{"formula": "adsorbed SiHOC(CF₃)(CHC(CF₃)(O)) on Rh(111)", "xc": "rev-vdW-DF2", "remark": "this method missed its lab check", "formation energy against H₂O(g), CH₄(g), SiH₄(g), HF(g) and H₂(g) [eV]": 6.18}
{"formula": "TaB2", "sg": "P6/mmm", "case": "Co migration by the vacancy mechanism, on Ta's site, paired with a vacancy of Ta", "xc": "r2SCAN", "remark": "this method missed its lab check; the ideal crystal is unstable in this method; an upper bound", "Q at fixed vacancy concentration [eV]": 4.92}
{"formula": "La–Y co-doped polar o-phase HfO₂ (Pca2_1) with La on 6.25% and Y on 6.25% of cation sites, compensated by vacancies on 3.12% of O sites", "case": "zero stress, single Hf₂₈La₂Y₂O₆₂ SQS, homogeneous polarization switching via the tetragonal phase", "xc": "r2SCAN", "remark": "not checked against measurements; includes an atom's hop to another site; the tetragonal structure is distorted", "switching barrier E_b [meV per formula unit]": 29.3, "energy difference between the reversed and initial states at fixed dopant positions [meV per formula unit]": 3.3, "half the switched polarization along c [μC/cm2]": 36.7}
{"formula": "hydroxylated α-Al2O3(0001), with 15.3 bridging OH per nm²", "case": "band of the O-H stretch of hydrogen-bonded OH bonded to two Al (2 modes per cell) at the reacting site before the step O-H* + MoCl5 → O-MoCl4* + HCl, 1.4 nm² cell", "xc": "r2SCAN+rVV10", "remark": "such values missed their lab check in r2SCAN+rVV10", "harmonic wavenumber of the lowest mode in the band [cm^-1]": 3581, "highest harmonic frequency in the band [cm^-1]": 3586}
{"formula": "Al₃N₄Y", "sg": "Cm, No. 8", "case": "Fe_{Al}, chemically ordered alloy, 2a site, 4 N neighbors, mean bond length 1.96 Å", "xc": "r2SCAN with HSE06 band edges", "remark": "this method missed its lab check", "q_min (lowest stable charge state) [e]": -1}
{"formula": "reaction NiCp(NO)(g) + AlH(CH3)2(g) → NiAl(s) + CpH(g) + HCN(g) + CO(g) + 5/2 H2(g)", "xc": "rev-vdW-DF2", "remark": "this method missed its lab check, putting depositions too far uphill", "ΔE_rxn (electronic) [eV]": -0.33, "thermodynamic driving force as ΔG of reaction at 200 °C, each gas at 1 bar [eV]": -2.75, "thermodynamic driving force as ΔG of reaction at 300 °C, each gas at 1 bar [eV]": -3.17, "thermodynamic driving force as ΔG of reaction at 400 °C, each gas at 1 bar [eV]": -3.58}
{"formula": "(1̄01) face of Hf₀.₅Zr₀.₅O₂ in the monoclinic P21/c phase", "case": "with water at a chemical potential of -1.5 eV from a free molecule's energy at 0 K, lowest termination found", "xc": "r2SCAN+rVV10", "remark": "this method missed its lab check", "surface energy [J/m²]": 1.59}
{"formula": "HNMe2 adsorbed on bare Si0.5Ge0.5(100), with buckled dimers (p(2×2))", "case": "molecularly adsorbed at 0.82 per nm²", "xc": "r2SCAN+rVV10", "remark": "this method missed its lab check; one random arrangement of the alloy", "adsorption energy, negative when adsorption is favourable [eV]": -1.99}
{"formula": "a-SiO₂ with OH coverage of 4.1 nm⁻²", "case": "Si atom (in C3H9O3Si; bonded to 3 O, and to O of the surface) of the adsorbed product of the step O-H* + SiPh(OMe)3 → O-Si(OMe)3* + C6H6, adsorbed at a surface density of 0.69 × 10¹⁴ per cm²", "xc": "r2SCAN+rVV10", "remark": "one small patch, and a learned potential made the glass; the surface is metastable, as it has a lower form; the product may have lower forms", "minimum Si–O bond length [Å]": 1.61, "distance from Si to its farthest bonded O neighbor [Å]": 1.64, "bond length between adsorbate Si and surface O [Å]": 1.62, "Δz above the uppermost heavy atom of the adsorbate-free surface [Å]": 0.2}
{"formula": "first intermediate in the aqueous cleavage of the Si-N bond of Si(NH2)2(OH)-NHSiH3 (a cluster model of silicon nitride) by HF with H3O⁺", "case": "3 further explicit waters, etchant at 1 mol/L, its parts already together, associative path; at this point: adduct", "xc": "ωB97M-V/SMD//B3LYP-D4", "Si-N Wiberg bond order (bond to the leaving group)": 0.78, "intrinsic atomic orbital partial charge on the central silicon atom [e]": 1.80, "IAO charge q(N) of the leaving atom [e]": -1.18, "WBI of the newly formed Si–F bond": 0.44}
{"formula": "cod adlayer on Ir(111)", "case": "1.03 nm² cell, cod: 1,5-cyclooctadiene", "xc": "RPBE//rev-vdW-DF2", "remark": "not checked against measurements", "E_ads per adsorbate at 1.0 nm⁻² (average, negative = bound) [eV]": 0.05, "E_ads per adsorbate at 1.9 nm⁻² (average, negative = bound) [eV]": 0.11, "E_ads per adsorbate at 2.9 nm⁻² (average, negative = bound) [eV]": -0.07, "E_ads per adsorbate at 3.9 nm⁻² (average, negative = bound) [eV]": 0.81}
{"formula": "Al₃Nb", "sg": "I4/mmm, No. 139", "case": "random distribution of Al on the Nb sublattice, DO22 structure, 6.2 defects/100 lattice sites = 25% of Nb positions", "xc": "r2SCAN on PBEsol geometries", "Fermi-level DOS per atom [states/(eV atom)]": 0.27}